Calculated properties

formula & symmetry & system & theory & remark & result \\
\hline
MgCr6P4 & P-6m2 & neutral P vacancy (6-fold site), 33-atom cell & HISS & doubtful: the cells may be in different spin or electronic states, so their differences needn't come from the stated change & electronic DOS in a window of about ±0.4 eV centered on the Fermi energy 0.240 states/eV per atom; electron spin polarization in an energy window around EF -16.76 %; net spin magnetic moment per cell 41.43 μ_B; max. atomic spin moment ms 2.969 μ_B \\
Zr₆TiC₇ & C2/m & Sc atom occupying a Zr lattice site (Sc_Zr) (site 1 of 3), substituted fraction x = 1/18 & HSE06 & - & electronic DOS in a window of about ±0.4 eV centered on the Fermi energy 0.126 states/eV per atom \\